DFT results

| Crystal | Symmetry | Theory | Remark | Formation energy [eV/atom] |
|---|---|---|---|---|
| NaBaLaCl<sub>6</sub> | P3 | r2SCAN+D3(BJ) | doubtful: it includes the strain energy of another functional's geometry | -2.75 |
| TaNbZn | P4/nmm | r2SCAN+SOC | - | 0.12 |